Calculations on the (001) surface of Y6Ru5Ag in Immm (7.2 Å film) with TASK yield a workfunction of 3.39 eV.

With rev-vdW-DF2, we obtain for a two-dimensional (2D) nanosheet of PtNb₂Se₆ in C2/m (N = 2 layers) a workfunction of 5.27 eV.

Calculations on the (11-20) surface of BaLa2Co in R-3m (6.0 Å film) with vdW-DF2 yield a workfunction of 2.83 eV.

Calculations on the (100) surface of Sr₂In₃Bi₂ in C2/m (11.2-Å-thick slab) with HSE06 yield a workfunction of 3.64 eV.

Calculations on the (101̄0) surface of CoPt₅ in P6̄2m (12.3-Å-thick slab) with PBEsol yield a workfunction of 5.36 eV.

With r2SCAN, we obtain for a neutral Ag vacancy defect (VAg) in a sheet of AgBrCl (supercell of 36 atoms) a workfunction of 6.81 eV.

Calculations on the (001) surface of IrPTe in P21/c (6.0 Å film) with HSE06 yield a workfunction of 4.83 eV.

Calculations on the (110) surface of Ti₃SiO in Cmcm (6.0-Å-thick slab) with LDA yield a workfunction of 3.24 eV.

With r2SCAN+SOC, we obtain for the (0001) surface of Ni3Sn-type La₃Al (5.4-Å-thick slab) a workfunction of 3.09 eV.

Calculations on the (001) surface of K₂IrO₄ in C2/m (5.8-Å-thick slab) with LDA yield a workfunction of 3.01 eV.

Calculations on the (10-11) surface of Ag4Sn2Se5 in R-3m (3.6 Å film) with SCAN+rVV10 yield a workfunction of 5.55 eV.

With PBEsol, we obtain for the (110) surface of VCr₂Mn in F4̄3m (10.0-Å-thick slab) (remark: doubtful) a workfunction of 4.92 eV.

With r2SCAN+D3(BJ)-ATM, we obtain for the (112̄0) surface of K₂AlF₆ in P3̄m1 (11.2-Å-thick slab) a workfunction of 8.63 eV.

Calculations on the (100) surface of CuZn₂Al in Pmmn (8.6-Å-thick slab) with r2SCAN yield a workfunction of 4.51 eV.

With HSE06, we obtain for the (110) surface of MgTa₄Rh₅ in P4/mmm (8.2-Å-thick slab) a workfunction of 4.49 eV.

Calculations on a slab model of the (101̄0) surface of Hf₂Ni₄ZnIn (around 7 Å in thickness) with vdW-DF-cx yield a workfunction of 4.12 eV.

Calculations on the (112̄0) surface of PdNiCuIn₂ in P3m1 (4.3-Å-thick slab) with PBEsol yield a workfunction of 4.44 eV.

With HSE06, we obtain for the (100) surface of Hf₅NbIn₂ in I4/mmm (4.3-Å-thick slab) a workfunction of 4.04 eV.

With r2SCAN+D3(BJ), we obtain for the (100) surface of ZrPt₇Ge₂ in I4/mmm (4.0-Å-thick slab) a workfunction of 4.88 eV.

With r2SCAN+SOC, we obtain for the (110) surface of MoIr₃Al₂ in P4/mmm (4.1-Å-thick slab) a workfunction of 4.90 eV.

Calculations on a (100) film of FeCo4Ge (about 15 Å thick (on the ordered crystal's own axes), with Ir for the outermost Co) with PBEsol yield a workfunction of 5.20 eV.

With r2SCAN, we obtain for the (110) surface of Ta8Nb3 in C2/m (13.3 Å film) a workfunction of 4.12 eV.

Calculations on the (100) surface of CoNiInSb in P21 (14.6 Å film) with HSE12s yield a workfunction of 4.59 eV.

Calculations on the (100) surface of La2Sb in I4/mmm (9.1 Å film) with r2SCAN yield a workfunction of 2.79 eV.